Simulation summary

Q: What does r2SCAN give for CrNi2Cu (P4/mmm)?
A: The nearest neighbours (Ni–Cu) is 2.49 Å and the nearest neighbours (Cr–Ni) is 2.52 Å.

Q: What does r2SCAN give for Sm2Tl (Pmmn, #59)?
A: The nearest neighbours (Sm–Tl) is 3.10 Å and the nearest neighbours (Sm–Sm) is 3.21 Å.

Task: estimate the r2SCAN result for YZnIn2 (P4/mmm).
Answer: nearest neighbours (In–In) 3.16 Å and nearest neighbours (Y–Zn) 3.16 Å

Task: estimate the r2SCAN result for RuGe2 (C2/m).
Answer: nearest neighbours (Ge–Ge) 2.41 Å and nearest neighbours (Ru–Ge) 2.48 Å

Q: What does r2SCAN give for SrPb(CN2)Cl2 (Cm)?
A: The nearest neighbours (C–N) is 1.23 Å, the nearest neighbours (Pb–N) is 2.51 Å, the nearest neighbours (Sr–N) is 2.65 Å and the nearest neighbours (Sr–Cl) is 2.96 Å.

Task: estimate the r2SCAN result for SrMgIn2Al (I-4m2, #119).
Answer: nearest neighbours (In–In) 2.84 Å, nearest neighbours (In–Al) 2.85 Å, nearest neighbours (Mg–In) 2.85 Å and nearest neighbours (Sr–In) 3.55 Å

Q: What does r2SCAN+U+rVV10 give for TlCu2MnCl8 (P-1, #2)?
A: The nearest neighbours (Cu–Cl) is 2.29 Å, the nearest neighbours (Mn–Cl) is 2.30 Å and the nearest neighbours (Tl–Cl) is 3.26 Å.

Q: What does r2SCAN+rVV10 give for C4H8N12O6 (P2_1/c, #14)?
A: The nearest neighbours (H–N) is 1.02 Å, the nearest neighbours (C–H) is 1.08 Å, the nearest neighbours (N–N) is 1.25 Å, the nearest neighbours (O–N) is 1.25 Å and the nearest neighbours (C–N) is 1.29 Å.

Task: estimate the r2SCAN result for SrCa2LaIr (P4/mmm, #123).
Answer: nearest neighbours (La–Ir) 2.76 Å, nearest neighbours (Ca–Ir) 2.90 Å and nearest neighbours (Sr–Ca) 4.00 Å

Q: What does r2SCAN+rVV10 give for NaPb2BiCl8 (P2/m, #10)?
A: The nearest neighbours (Bi–Cl) is 2.71 Å, the nearest neighbours (Na–Cl) is 2.78 Å and the nearest neighbours (Pb–Cl) is 2.79 Å.

Task: estimate the r2SCAN+rVV10 result for La2PtSe (P63/mmc).
Answer: nearest neighbours (La–Pt) 2.95 Å and nearest neighbours (La–Se) 3.18 Å

Task: estimate the r2SCAN+rVV10 result for indium oxyfluoride (Pmmn, #59).
Answer: nearest neighbours (In–O) 2.11 Å and nearest neighbours (In–F) 2.14 Å

Task: estimate the r2SCAN result for FeCoGeSi (P2_1, #4).
Answer: nearest neighbours (Fe–Si) 2.29 Å, nearest neighbours (Co–Ge) 2.33 Å and nearest neighbours (Co–Si) 2.33 Å

Q: What does r2SCAN give for Li4SrYb2P4 (Immm, #71)?
A: The nearest neighbours (P–P) is 2.38 Å, the nearest neighbours (Li–P) is 2.54 Å, the nearest neighbours (Yb–P) is 2.95 Å and the nearest neighbours (Sr–P) is 3.09 Å.

Q: What does r2SCAN give for ScMgSn (P6_3/mmc, #194)?
A: The nearest neighbours (Mg–Sn) is 2.79 Å and the nearest neighbours (Sc–Mg) is 3.23 Å.

Q: What does r2SCAN give for KAgPu2S4 (Cmcm, #63)?
A: The nearest neighbours (Ag–S) is 2.51 Å, the nearest neighbours (Pu–S) is 2.80 Å and the nearest neighbours (K–S) is 3.14 Å.

Q: What does r2SCAN+U give for Ce6IrBr10 (P-1, #2)?
A: The nearest neighbours (Ce–Ir) is 2.69 Å and the nearest neighbours (Ce–Br) is 2.94 Å.

Q: What does r2SCAN give for Zr4CoNiBi2 (Pm, #6)?
A: The nearest neighbours (Zr–Co) is 2.57 Å, the nearest neighbours (Zr–Ni) is 2.65 Å, the nearest neighbours (Ni–Bi) is 2.71 Å and the nearest neighbours (Co–Bi) is 2.75 Å.

Task: estimate the r2SCAN+rVV10 result for C6H18I6N2Pb (P21/c).
Answer: nearest neighbours (N–H) 1.03 Å, nearest neighbours (H–C) 1.09 Å, nearest neighbours (C–I) 2.17 Å, nearest neighbours (H–I) 2.55 Å and nearest neighbours (Pb–I) 3.20 Å

Task: estimate the r2SCAN+U result for Mg30CoVO32 (P4/mmm, #123).
Answer: nearest neighbours (Mg–O) 2.07 Å, nearest neighbours (Co–O) 2.13 Å and nearest neighbours (V–O) 2.14 Å

Q: What does r2SCAN+rVV10 give for Na2CeMgTe4 (P2/m, #10)?
A: The nearest neighbours (Mg–Te) is 3.00 Å, the nearest neighbours (Ce–Te) is 3.05 Å and the nearest neighbours (Na–Te) is 3.18 Å.

Task: estimate the r2SCAN result for Pt3In (I4/mmm).
Answer: nearest neighbours (Pt–In) 2.82 Å and nearest neighbours (Pt–Pt) 2.82 Å

Q: What does r2SCAN give for EuMgAg5 (I-4m2, #119)?
A: The nearest neighbours (Mg–Ag) is 2.73 Å, the nearest neighbours (Ag–Ag) is 2.80 Å and the nearest neighbours (Eu–Ag) is 3.12 Å.

Q: What does r2SCAN give for WPt2Ag (P4/mmm, #123)?
A: The nearest neighbours (W–Pt) is 2.72 Å and the nearest neighbours (Ag–Ag) is 2.81 Å.